DFT results

[r2SCAN ΔSCF on HSE06 geometries] SiO₂/Si(001), Si atom (bonded to 4 O at 1.57 to 1.77 Å; 2.5 Å from the defect's centre; 5.3 Å into the amorphous SiO2 from the interface) at a Si dangling bond (backed by three O) (charge +1; 3.4 Å into the amorphous SiO2 from the interface) in a stack (remark: atoms' shifts narrowly missed their lab check; one small model of the interface; a final state kept from drawing electrons into an empty level; the frozen core made Si's shifts 12% too large in test molecules; includes this model's interface dipole): core-level Si 2p binding-energy shift (relative to the mean line inside the Si without the defect) = 6.10 eV
[PBEsol ΔSCF on r2SCAN geometries] Si, interstitial W atom, charge 0, atom: Si with 4 Si at 2.33 to 2.40 Å and 1 W at 2.43 Å, 2.4 Å from the defect (remark: such values missed their lab check; one k-point can split like atoms by about 0.3 eV; the frozen core may make Si's shifts 10 to 20% too large): core-level Si 2p binding-energy shift (relative to the perfect crystal) = 0.28 eV